Calculated properties

| crystal | space group | case | theory | remark | result |
|---|---|---|---|---|---|
| monoclinic hafnium oxide | P21/c | Al_Hf-Cu_i associate, net charge -2 e | r2SCAN | such values missed their lab check, which had only other elements | initial-state Hf 4f binding-energy shift from the perfect crystal (one atom 3.0 Å from the defect's centre) -0.75 eV; initial-state Hf 4f binding-energy shift from the perfect crystal (one atom 3.3 Å from the defect's centre) -0.32 eV; initial-state Hf 4f binding-energy shift from the perfect crystal (one atom 3.7 Å from the defect's centre) -0.86 eV; initial-state Hf 4f binding-energy shift from the perfect crystal (one atom 4.0 Å from the defect's centre) -0.55 eV; initial-state Hf 4f binding-energy shift from the perfect crystal (one atom 5.7 Å from the defect's centre) -0.57 eV; initial-state Hf 4f binding-energy shift from the perfect crystal (one atom 5.9 Å from the defect's centre) -0.54 eV |
| zircon-type hafnium silicate | - | Y_Hf-V_O associate, net charge -1 e | r2SCAN | such values missed their lab check, which had only other elements; the frozen core may make Hf's shifts 10 to 20% too large | initial-state Hf 4f binding-energy shift from the perfect crystal (one atom 2.9 Å from the defect's centre) -0.40 eV |